Simulation summary

| crystal | functional | remark | D(0 K) [eV] |
|---|---|---|---|
| the gas-phase dissociation YMe⁺ → Y⁺ + CH3 | ωB97M-V//ωB97X-D3(BJ) | not checked against measurements; a ground state's spin is unsure; spin-contaminated | 2.83 |